Computed values

WC predicts that Ti₄GaC₃ MAX phase has a mean density of states in a window of roughly ±0.4 eV centred on E_F of 0.269 states/eV per atom. DFT-r2SCAN gives tetragonal K₃NiO₂ (100) (P4₂/mnm) (film thickness 12.0 Å) a surface energy of 0.58 J m-2. DFT-PBEsol gives the (010) surface of Ta5Mo (Cmmm) (6.9 Å film) a mean density of states in a window of roughly ±0.2 eV centred on E_F of 1.190 states/eV per atom. DFT-HSE06 predicts that tetragonal Ti₃IrCo₂ (P4/mmm) has a magnetic moment of 0.42 μ_B/atom. PET-OMat-S (machine-learned potential) gives Y2Ni6Al3Tl (C2/m) a ΔE_f of -0.45 eV/atom. HISS predicts that tetragonal Co₃PdNi₂ (101) (P4/mmm) (film thickness 7.3 Å) has a mean density of states in a window of roughly ±0.2 eV centred on E_F of 0.241 states/eV per atom, a near-E_F spin polarization of -13.62 % and a maximum spin magnetic moment on a single atom of 2.353 μB. r2SCAN+D3(BJ)-ATM gives rhombohedral Ti₂Pd₂Sn (0001) (R3̄m) (film thickness 9.5 Å) a magnetic moment of 0.17 μ_B/atom. MS-PBEl predicts that a niobium-for-hafnium substitution (site 1 of 5) in tetragonal ordered Hf₃In₀.₇₅Ga₀.₂₅ (P4/mmm) (substitution level 1/24) has a mean density of states in a window of roughly ±0.4 eV centred on E_F of 0.818 states/eV per atom.